First-principles data

transition-state theory on rev-vdW-DF2//r2SCAN+rVV10 run on W (110), bare, reaction Mo(cht)(CO)3 → C10H7MoO3* + H* (by C-H scission; Mo(cht)(CO)3 = tricarbonyl(cycloheptatriene)molybdenum) at a full inhibitor layer of butanethiol (bound by BuSH → C4H9S* + ½ H2; 6.1 per nm²), cell footprint 1.48 nm², gas pressure set to 10 Pa (remark: not checked against measurements; from a constrained structure, not a true saddle; its electronic state is in doubt; the inhibitors move aside, over an unknown barrier; with estimated vibrations) finished: activation energy of the reaction from the adsorbed state, from the local Arrhenius slope at 250 °C = 7.30 eV, log10 of the first-order rate constant for reaction of the adsorbed species, in s⁻¹, at 250 °C = -61.0
transition-state theory on r2SCAN+rVV10 run on clean TiN(100), reaction RuO4 → RuO3* + O* at a full inhibitor layer of acetic acid (bound by AcOH → C2H3O2* + ½ H2; 5.6 per nm²), less one molecule per cell,, cell footprint 1.78 nm², gas pressure set to 10 Pa (remark: not checked against measurements; an unconfirmed saddle; its electronic state is in doubt; with estimated vibrations) finished: activation energy of the reaction from the adsorbed state, from the local Arrhenius slope at 250 °C = 0.81 eV, log10 of the prefactor of the reaction from the adsorbed state in s⁻¹ at 250 °C = 13.2, log10 of the first-order rate constant for reaction of the adsorbed species, in s⁻¹, at 250 °C = 5.4, common logarithm of the rate coefficient for the reverse process (per second) at 250 °C = 12.3, log10 of the site-normalized forward reaction rate in s⁻¹ at 250 °C, treating the reaction as irreversible = 4.2
transition-state theory on ωB97M-V//r2SCAN+rVV10 run on dried amorphous SiO2, with strained, exposed Si and 1.4 free OH per nm², reaction Ru(EtCp)2 → RuC14H17* + H* (Ru(EtCp)2 = bis(ethylcyclopentadienyl)ruthenium) at a full inhibitor layer of (dimethylamino)trimethylsilane (bound by SiMe3(NMe2) → SiC3H9* + C2H6N*; 0.7 per nm²), 1.45 nm² cell, gas at 10 Pa (remark: not checked against measurements; an unconfirmed saddle; one patch of a glass that a learned potential made; the slab has a lower form; with estimated vibrations) finished: activation energy of the reaction from the adsorbed state, from the local Arrhenius slope at 250 °C = 2.22 eV, log10 of the first-order rate constant for reaction of the adsorbed species, in s⁻¹, at 250 °C = -10.4, common logarithm of the rate coefficient for the reverse process (per second) at 250 °C = -0.3, log10 of the site-normalized forward reaction rate in s⁻¹ at 250 °C, treating the reaction as irreversible = -14.6
transition-state theory on r2SCAN+rVV10 run on Co (0001), bare, reaction Ru(EtCp)2 → C14H17Ru* + H* (by C-H scission; Ru(EtCp)2 = bis(ethylcyclopentadienyl)ruthenium) at a full inhibitor layer of acetic acid (bound by AcOH → C2H3O2* + ½ H2; 6.8 per nm²), less one molecule per cell,, cell footprint 1.47 nm², gas pressure set to 10 Pa (remark: not checked against measurements; with estimated vibrations) finished: activation energy of the reaction from the adsorbed state, from the local Arrhenius slope at 250 °C = 1.27 eV, log10 of the first-order rate constant for reaction of the adsorbed species, in s⁻¹, at 250 °C = 0.8